Ag₂CuIn₄ [C2/m], (001) face, 10.8 Å thin film by GGA-PBEsol -> E_surf 0.74 J m⁻²
ZrTa₈Nb₂ [C2/m], (001) face, 21.4 Å thin film by r²SCAN -> E_surf 2.66 J m⁻²
NpSi [Cmcm], (001) face, 13.6 Å thin film by HSE (remark: doubtful: it includes the strain energy of another functional's geometry) -> E_surf 1.28 J m⁻²
Sc₅Bi₄Te [I4/m], (100) face, 9.3 Å thin film by HSE (remark: doubtful: it includes the strain energy of another functional's geometry) -> E_surf 0.68 J m⁻²
MgTiN₂ [R-3m], (11-20) face, 13.5 Å thin film by MACE-MPA-0 (machine-learned potential) -> E_surf 2.30 J m⁻²
PbCd₂STe₂ [P3m1], (11-20) face, 9.3 Å thin film by MACE-MPA-0 (machine-learned potential) -> E_surf 0.16 J m⁻²
Ca₂IrPdZn [Imm2], (100) face, 8.3 Å thin film by r²SCAN -> E_surf 1.14 J m⁻²
LaGe [Cmcm], (100) face, 4.5 Å thin film by PET-OMat-S (machine-learned potential) -> E_surf 0.97 J m⁻²